DFT results

TlGeAsO6 in P-31c, wavelength: 589; HSE; 589 nm refractive index calculated with the HSE06 hybrid functional: 2.07; Δn at 589 nm (HSE06 bands): 0.020